compound	space group	functional	remark	mixing energy relative to Ga2NP and Al2NP in the Cm structure [meV per atom]
triclinic Al5Ga3N4P4	P1	r²SCAN0	doubtful: it includes the strain energy of another functional's geometry	39.34